Cs2WO2S2 (C2/c) / DFT-r2SCAN / longest W–neighbour distance in the first coordination sphere: 1.759 Å
Pd$_2$Zr (Fddd) / HSE12 / calculated band gap E$_g$: 0.00 eV
Nb3Mo3RuIr intermetallic (Pmm2) / HSEsol / average DOS within approximately ±0.2 eV of the Fermi level: 0.727 states/eV per atom
Ir4Ni (R-3m), -3% biaxial strain in the (0001) plane, other dimensions held / DFT-PBEsol / average DOS within approximately ±0.2 eV of the Fermi level: 1.096 states/eV per atom / E(ε) − E(0): 74.83 meV per atom / mean in-plane stress σ$_∥$ (positive = tensile): -32.50 GPa